{"formula": "CuAuAg7", "sg": "P312", "xc": "MS-B86bl", "calculated band gap E_g [eV]": 0.0}
{"formula": "orthorhombic SrCa2Au(010) slab", "sg": "No. 62", "case": "14.9 Å film", "xc": "HSE06", "calculated band gap E_g [eV]": 0.0}
{"formula": "rhombohedral ordered Al0.5In1.5Ge2O7", "sg": "No. 166", "xc": "HSE06", "calculated band gap E_g [eV]": 3.4}
{"formula": "hexagonal Co2AgAl(11-20) slab", "sg": "No. 187", "case": "8.0 Å film", "xc": "HSE06", "calculated band gap E_g [eV]": 0.0}